Simulation summary

compound	system	method	remark	result
α-cristobalite SiO2(101) surface with 4.9 single silanol groups per nm²	band of the symmetric Hf-O stretch of O bonded to two Hf (mixed with the Hf-N stretch of N bonded to two C and Hf; Hf-O stretch of OH bonded to two Hf; one mode per cell) at the reacting site after the step Hf-O-H* + Hf(NMe2)4 → Hf-O-Hf(NMe2)3* + HNMe2 (earlier: HfCl4 binds at O-H and loses Cl as HCl, then H2O replaces the grafted group's Cl with OH, releasing HCl (three times)), 1.6 nm² surface cell	r2SCAN+rVV10	such values missed their lab check in r2SCAN+rVV10; the product may have lower forms	harmonic vibrational wavenumber ν̃ 543 cm^-1
uncovered (0001) face of ruthenium	band of the bend of CH bonded to two C and two Ru (mixed with the bend of CH bonded to two C and Ru; skeletal bend at CH bonded to two C and two Ru; the lower in wavenumber of 2 such; one mode per cell) at the reacting site before the step C5H5* → C5H4* + H* (earlier: Cp is adsorbed alone), 1.0 nm² surface cell	DFT (PBEsol)	such values missed their lab check in r2SCAN+rVV10	harmonic vibrational wavenumber ν̃ 758 cm^-1
(0001) surface of β-Si3N4 bearing 6.0 NH2 and 6.0 NH per square nanometer	band of the Si-Cl stretch of Cl bonded to Si (one mode per cell) at the reacting site after the step N-H* + SiMe3Cl → N-SiMe2Cl* + CH4, 1.5 nm² surface cell	r2SCAN+rVV10	such values missed their lab check in r2SCAN+rVV10; the product may have lower forms; less sure, as it couples to atoms that were held	harmonic vibrational wavenumber ν̃ 458 cm^-1; harmonic wavenumber after deuteration (H → D) 439 cm^-1